Calculated properties

According to r2SCAN+rVV10 on rescaled rev-vdW-DF2 geometries, inward diffusion of O at the Ru(10-10) surface (the most weakly bound atom of an adsorbed layer of 14.4 O atoms/nm² (10 per cell), with the others left on the surface, from its most stable site on the surface to that up to 2.15 Å deep) (remark: not checked against measurements; metastable, as a structure with a displaced host atom lies lower) has an overall barrier height excluding zero-point energy of 0.80 eV.

At the r2SCAN+rVV10 level, a surface O atom (bonded to Si, and to Fe of the adsorbate; 0.3 Å below the adsorbate-free surface's top heavy atom) beside the adsorbed product of the step O-Fe(C5H5)* + HCOOH → O-Fe(O2CH)* + CpH (earlier: FeCp2 binds at O-H and loses Cp as CpH) on (101)-oriented α-cristobalite SiO$_2$ with a single-silanol surface concentration of 4.9 × 10¹⁴ cm⁻² (surface coverage 0.61 nm⁻²) (remark: the product may have lower forms) shows an internuclear distance of the oxygen-silicon bond of 1.59 Å and an O–Fe bond length to the adsorbate of 1.82 Å.

According to r2SCAN+rVV10, Sc-V co-doped Pbcn HfO$_2$ (6.25 cat.% Sc, 6.25 cat.% V) (zero pressure, one Hf$_{28}$Sc$_2$V$_2$O$_{64}$ SQS) has an ECN of Sc of 5.9, an average bond distance of Sc to its bonded neighbors of 2.101 Å, an ECN of Hf of 5.7, an average bond distance of Hf to its bonded neighbors of 2.075 Å, an ECN of V of 4.9 and an average bond distance of V to its bonded neighbors of 1.842 Å.

At the RPBE on rescaled rev-vdW-DF2 geometries level, a single Zr_Mo defect on a site 0.7 Å under the stepped (321) surface of Mo (remark: the same calculation in rev-vdW-DF2 missed its lab check on pure metals) shows a reaction energy ΔE for host + Zr(s) → Zr-substituted host + Mo(s) of -0.95 eV and an impurity segregation energy, E(this site) − E(same site type 4.0 Å deep) of -0.80 eV.

According to RPBE//r2SCAN+rVV10, the etch step (*Si)2(*SiCl)Si• + Cl2(g) → (*Si)2(*SiCl)SiCl + Cl(g) (the dangling bond taking Cl from Cl2) on Si(100)-(2×1), with one Cl on each dimer atom (1.18 nm² cell) (remark: not checked against measurements; a state is metallic, and so sensitive to the k-mesh; the by-product is still bonded; without the halogen atom's spin-orbit coupling) has a reaction energy before product desorption (relative to isolated reactants) of -1.67 eV.

At the DFT (r2SCAN) level, B on Ga's site next to interstitial Be in wurtzite GaN (P63mc) (charge 0, C1 but nearly Cs symmetry, local vibrational mode: the 6th highest of 13, mostly of atoms other than the defect's B and Be) (remark: may lie within the host's longitudinal optical band) shows a harmonic vibrational frequency shift on substituting ¹⁰B for the defect's ¹¹B of 1.2 cm⁻¹.

According to r2SCAN+rVV10, polar o-HfO$_2$ with 6.25% of the cations replaced by Ca and 3.12% of the O sites left vacant as compensation (film constrained in plane to the (111) net of the polar phase, biaxially strained by -2%, own lowest-energy orientation, alloy modeled by one Hf$_{30}$Ca$_2$O$_{62}$ SQS) (remark: not checked against measurements) has a film energy relative to the polar orthorhombic phase (Pca2_1) film of 0.0 meV per formula unit.

At the DFT (r2SCAN) level, an O atom (bonded to 3 In and 1 Zn; 3.30 Å from the defect) at an O vacancy (charge 0; the missing O was bonded to 3 In; nearest metals In at 2.3 Å, In at 2.3 Å, In at 2.4 Å, In at 2.8 Å and In at 3.2 Å) in amorphous In-Zn oxide (In:Zn = 5:1) (remark: such values missed their lab check; a learned potential made the glass) shows a ¹⁷O NMR quadrupolar coupling parameter C_Q of -2.81 MHz and an electric field gradient asymmetry parameter of 0.63.

At the HSE06//r2SCAN+rVV10 level, (0001) surface of fluorinated α-Al$_2$O$_3$, 15.3 bridging fluorine atoms per nm², with a further 5.8 HF per nm² adsorbed (surface unit cell of 1.37 nm²) (remark: a rebuilt layer, which a real surface needn't reach) shows a modification-induced vacuum level shift, measured against the potential deep inside the slab of -0.94 eV.

According to HSE06 on r2SCAN geometries, K interstitial in a-TeO$_2$ (midgap Fermi level) (remark: not checked against measurements; a learned potential made the glass) has a most stable charge state of 1 e.

According to rev-vdW-DF2, Ti(CH3)Cl3 adsorbed on Al-terminated γ-TiAl(110) precovered with 17.5 Al per nm² (1.37 nm² surface supercell) (remark: this method missed its lab check on clean surfaces) has a surface binding energy of the adsorbate, E$_b$ (negative if bound) of -0.46 eV.

At the ωB97M-V/C-PCM//B3LYP-D4 level, the aqueous-phase H$_3$O⁺-promoted hydrolysis of the Si–O linkage in Si(OH)$_3$-OH (A-type (associative) path, +1 explicit H2O, 1 M etchant) (remark: this method missed its lab check; in ωB97M-V/SMD it lies below a neighboring minimum, so is no barrier from that side; with so few waters the separated reactants lie too high, so the etchant seems too reactive) shows a first transition-state free energy with respect to infinitely separated reactants (silicon–oxygen bond formation and hydrogen transfer, 25 °C) of 48.5 kJ mol⁻¹ and a ΔG‡ of the second TS (Si–O scission with H transfer, 25 °C) measured from the separated reactants of 47.0 kJ mol⁻¹.

According to optB88-vdW//rev-vdW-DF2, cyclic CH$_2$CH$_2$CH$_2$CH$_2$CH$_2$ adsorbed on the Si-terminated HfSi(210) surface (lattice parameters b < c < a) (remark: the same calculation in rev-vdW-DF2 missed its lab check on binding energies) has a ΔG$_{ads}$ (harmonic approximation, 200 °C, 10 Pa) of 0.58 eV, a ΔG$_{ads}$ (harmonic approximation, 300 °C, 10 Pa) of 0.82 eV and a ΔG$_{ads}$ (harmonic approximation, 400 °C, 10 Pa) of 1.06 eV.

According to PBE0-D3(BJ)//ωB97X-D3(BJ), the gas-phase silylation reaction CuI + SiH$_2$Cl$_2$ → Cu(SiHCl$_2$) + HI (remark: not checked against measurements; the saddle lies below the separated products) has an activation enthalpy at 298 K relative to the separated reactants on the singlet surface of 61.2 kJ mol⁻¹.

At the DFT (r2SCAN) level, a Ga atom (bonded to 4 O; 3.41 Å from the defect) at interstitial H (charge -1; as a hydroxyl; nearest metals Ga at 2.4 Å, Ga at 2.5 Å, Ga at 2.8 Å, Ga at 3.0 Å and Ga at 3.0 Å) in non-crystalline Ga$_2$O$_3$ (remark: not checked against measurements; a learned potential made the glass; metals trap two of the electrons; includes a lasting rearrangement of the glass; without the cell's charged background, about 0.2 eV higher per unit of positive charge; with the core hole its sign may differ) shows an initial-state chemical shift of the Ga 1s binding energy from its mean in the defect-free film of 0.43 eV and a Ga 1s BE shift (initial state only, same atom, defective minus pristine) of 0.04 eV.

According to ωB97M-V//ωB97X-D3(BJ), the gas-phase protolysis Nb(OH)2F3 + H2O → Nb(OH)3F2 + HF (remark: this method missed its lab check on activation energies; the saddle lies below the separated products; a lower saddle may exist) has an activation enthalpy at 298 K relative to the separated reactants on the singlet surface of 6.3 kJ mol⁻¹.

According to hybrid DFT (HSE06), a pair made of lithium at the aluminum position and lithium at the aluminum position in wurtzite aluminum nitride (charge -1, spin 1/2, about C1 symmetry, nucleus: N with 1 N at 1.40 Å, 1 Li at 1.95 Å and 2 Al at 1.95 Å, with the most spin) (remark: the ground state is unsure) has a p-orbital spin population in the atom's PAW sphere of 0.300 electrons.

At the LAK on r2SCAN geometries level, an O atom (bonded to 2 In, 1 Ga and 1 Zn; 2.79 Å from the defect) at an O vacancy holding one H (charge -1; as H on metal; the missing O was bonded to 2 In and 1 Ga; nearest metals Zn at 1.6 Å, Ga at 1.7 Å, In at 2.3 Å, In at 2.5 Å and In at 3.7 Å) in amorphous mixed oxide of indium, gallium and zinc in the atomic proportions 1:2:1 (remark: such values missed their lab check; a learned potential made the glass; metals trap two of the electrons, and in HSE06 such forms are almost never as stable as charge +1) shows a ¹⁷O NMR quadrupolar coupling parameter C_Q of -4.12 MHz.

According to harmonic transition-state theory on rev-vdW-DF2, O transfer to the surface (MoOCl$_4$* → MoCl$_4$* + O*) on the Si-terminated (112) slab of tetragonal MoSi$_2$ with a preadsorbed H layer of 7.3 atoms nm⁻² (1.24 nm² surface supercell) (remark: this method missed its lab check on clean surfaces' barriers; the barrier may be too high, as the path starts above the reactants' lowest state; the surface itself rearranges; the layer rearranges into a higher form than its reference, and a lower one may exist; any barrier to entering the layer is left out; may be too fast, as any rise to the separated fragments isn't counted) has a base-10 logarithm of the reaction probability per incident gas molecule at 300 °C, if not blocked by the layer of 0.0.

At the rev-vdW-DF2 level, the reaction Al(Me-amd)(C2H5)* → Al(Me-amd)* + C2H5* on Al/Cu-terminated η2-CuAl(001) (axes b < c < a) (Me-amd: N,N'-dimethylacetamidinate) (remark: this method puts whole depositions too far uphill) shows a reaction energy with each species adsorbed separately of 0.64 eV.

At the rev-vdW-DF2 level, Zr(cyclo[CCHCHCHCH])CpCl2 adsorbed on Si-terminated ZrSi2(021) (axes c < a < b) shows a Bader net charge Q$_{ads}$ of -0.97 e, a work function change upon adsorption at one adsorbate per 1.53 nm² of -1.34 eV and a largest harmonic frequency of the adsorbed species of 3164 cm⁻¹.

At the hybrid DFT (HSE06) level, a pair made of yttrium at the zirconium position and a vacant oxygen site in ordered Hf$_{0.5}$Zr$_{0.5}$O$_2$ (Pc, monoclinic) (polar orthorhombic phase, Hf and Zr in alternate (001) planes, charge +2, spin 1/2, on the O site with 1 Hf and 2 Zr at a mean 2.11 Å, about C1 symmetry, nucleus: O with 2 Hf at 2.06 to 2.34 Å, 1 Zr at 2.18 Å and 1 O at 2.30 Å, 2.3 Å from the atom with the most spin) shows an a$_{iso}$(¹⁷O) of -46.5 MHz, an anisotropic ¹⁷O hyperfine coupling constant b (A∥ = a + 2b) of -61.2 MHz, a ¹⁷O C$_Q$ of -6.10 MHz, an asymmetry parameter η of 0.30, a spin-up minus spin-down electron count in the atom's Voronoi cell of 0.378 electrons and a local s-channel spin population (PAW-sphere projection) of 0.008 electrons.

At the HSE06-D3(BJ)//r2SCAN+rVV10 with a ωB97M-V cluster correction level, the etch step (*Ge)Ge(OH)3 + H2O(g) → *GeH + Ge(OH)4(g) (H2O breaking the last Ge-Ge back bond; once the site has reacted with 2 H2O) on (111)-oriented germanium in which every top surface atom carries one H atom (1.25 nm² supercell) (remark: not checked against measurements) shows a reactant adsorption energy (negative if bound) of -0.45 eV.

At the HSE06 on r2SCAN geometries level, an In atom (bonded to 5 O; 2.59 Å from the defect) at interstitial H (charge +1; as a hydroxyl; nearest metals In at 2.4 Å, In at 2.6 Å, Ga at 2.8 Å, In at 2.8 Å and In at 3.0 Å) in amorphous ternary oxide containing indium and gallium in a mole ratio of 3 to 1 (remark: such values missed their lab check, which had only other elements; a learned potential made the glass; includes a lasting rearrangement of the glass) shows a ¹¹⁵In quadrupolar coupling constant C_Q of -188 MHz.

At the DFT (r2SCAN) level, an O vacancy with added H and F near the interface of nitrided SiO2 on the polar faces of 4H-SiC (0.9 Å into nitrided a-SiO$_2$ from interface 1 (Si-face 4H-SiC(0001)/SiO$_2$)) (remark: one site in one model; the same calculation in HSE06 missed its lab check) shows a +2/0 trap level above the valence band edge of 4H-SiC of 0.22 eV.

According to DFT (r2SCAN), an O atom (bonded to 3 Zn at 1.93 to 1.96 Å) in amorphous ternary oxide containing indium and zinc in a mole ratio of 1 to 5 (melt-quench model no. 4, without defects) (remark: such values missed their lab check; a learned potential made the glass; the sign means little, as η is near 1) has a ¹⁷O NMR quadrupolar coupling parameter C_Q of 4.28 MHz and an electric field gradient asymmetry parameter of 0.92.

According to CCSD(T)//ωB97X-D3(BJ), the gas-phase dissociative electron attachment e⁻ + GeMe3(SMe) → GeMe2(SMe)⁻ + CH3 (remark: not checked against measurements) has a thermodynamic threshold energy at 0 K of 1.61 eV.

At the HSE06 (relaxed in HSE06) level, the N_O defect in a-Ga-Zn-O (Ga/Zn = 2/1) (remark: a learned potential made the glass; not checked against measurements, and a related check on crystals missed) shows a configurational standard deviation over sites of the effective U of 0.51 eV.

According to hybrid DFT (HSE06), interstitial H (charge 0; as H on metal; nearest metals Zn at 1.7 Å, In at 2.4 Å, Zn at 3.0 Å, In at 3.2 Å and Zn at 3.2 Å) in amorphous mixed oxide of indium, gallium and zinc in the atomic proportions 4:2:3 (remark: not checked against measurements; a learned potential made the glass; the structure isn't a minimum in HSE06) has an E(q) − ½[E(q−1) + E(q+1)], positive when this form is never stable, hydride only at -1 of 2.01 eV.

At the CCSD(T)//ωB97X-D3(BJ) level, the gas-phase reaction SiHCl$_2$N(CH$_3$)$_2$ + HCl → SiCl$_3$N(CH$_3$)$_2$ + H$_2$ shows a 298 K reaction enthalpy of -79.1 kJ mol⁻¹.

At the DFT-PBEsol level, the band of the symmetric N-H stretch of weakly hydrogen-bonded NH2 bonded to Hf and Si (one mode per cell) at the reacting site after the step N-H* + Hf(NMe2)4 → N-Hf(NMe2)3* + HNMe2 on β-Si$_3$N$_4$(0001) (NH$_2$: 6.0 nm⁻², NH: 6.0 nm⁻²) (1.5 nm² supercell) (remark: the product may have lower forms) shows an average length of the bonds undergoing the stretching vibration of 1.028 Å.

At the rev-vdW-DF2 on r2SCAN+rVV10 geometries level, the reaction Ge-Se + NH3 → Ge-NH2 + H-Se of one molecule with one Ge-Se bond in amorphous GeSe (lowest found in a search over such bonds) (remark: the same calculation in r2SCAN+rVV10 missed its lab check on reaction energies; a learned potential made the glass) shows a ΔE$_r$ with respect to the isolated gas molecule and the empty glass host (exothermic if < 0) of 0.43 eV.